{"compound": "Ta₄Co₂N", "space_group": "Fd3̄m", "method": "r2SCAN meta-GGA", "Ta 5d PDOS at EF (states/eV/Ta atom)": 0.45, "Co 3d PDOS at EF (states/eV/Co atom)": 0.68, "N 2p PDOS at EF (states/eV/N atom)": 0.031}